First-principles data

1. HgCdSTe in R3m, rhombohedral: HSE06 cell volume per atom 30.5 Å³ per atom